At the r2SCAN meta-GGA level, Sc3Ni2Si3 (Cmcm, no. 63) shows a phonon-limited resistivity at 300 K along the best direction in r2SCAN, with any correction for spin-orbit coupling of 33.77 μΩ cm.
According to r2SCAN meta-GGA, Sc6GeS3 (C2/m, no. 12) (spin-orbit: if heavy) has a phonon-limited resistivity at 300 K along the best direction in r2SCAN, with any correction for spin-orbit coupling of 38.12 μΩ cm, a ratio of the highest to the lowest resistivity by direction in r2SCAN, with any correction for spin-orbit coupling of 1.48, a phonon-limited resistivity at 77 K by Ziman's formula in r2SCAN, with any correction for spin-orbit coupling of 5.44 μΩ cm, a rise of the phonon-limited resistivity with temperature at 300 K in r2SCAN, with any correction for spin-orbit coupling of 0.380 % per K, a Drude lifetime of the electrons at 300 K in r2SCAN, with any correction for spin-orbit coupling of 13.7 fs and a plasma energy in r2SCAN of 2.86 eV.
According to r2SCAN meta-GGA, CuSi (Immm, no. 71) has a phonon-limited resistivity at 300 K along the best direction in r2SCAN, with any correction for spin-orbit coupling of 6.75 μΩ cm and a product of density and phonon-limited resistivity at 300 K of 41.1 μΩ cm g/cm³.
At the r2SCAN meta-GGA level, Dy3Sc2S7 (C2/m) shows a phonon-limited resistivity at 300 K along the best direction in r2SCAN, with any correction for spin-orbit coupling of 35.17 μΩ cm.
According to r2SCAN meta-GGA, PdGa (P213) has a phonon-limited resistivity at 300 K along the best direction in r2SCAN, with any correction for spin-orbit coupling of 14.58 μΩ cm.
According to r2SCAN meta-GGA, ScSe (P63/mmc) (spin-orbit: if heavy) has a phonon-limited resistivity at 300 K along the best direction in r2SCAN, with any correction for spin-orbit coupling of 23.27 μΩ cm, a ratio of the highest to the lowest resistivity by direction in r2SCAN, with any correction for spin-orbit coupling of 1.94, a phonon-limited resistivity at 77 K by Ziman's formula in r2SCAN, with any correction for spin-orbit coupling of 4.77 μΩ cm, a rise of the phonon-limited resistivity with temperature at 300 K in r2SCAN, with any correction for spin-orbit coupling of 0.369 % per K, a Drude lifetime of the electrons at 300 K in r2SCAN, with any correction for spin-orbit coupling of 11.1 fs and a plasma energy in r2SCAN, with any correction for spin-orbit coupling of 3.59 eV.
At the r2SCAN meta-GGA level, Sc4TiN5 (I4/mmm) shows a phonon-limited resistivity at 300 K along the best direction in r2SCAN, with any correction for spin-orbit coupling of 25.42 μΩ cm.
According to r2SCAN meta-GGA, Li6Mg (R-3, no. 148) has a phonon-limited resistivity at 300 K along the best direction in r2SCAN, with any correction for spin-orbit coupling of 14.08 μΩ cm.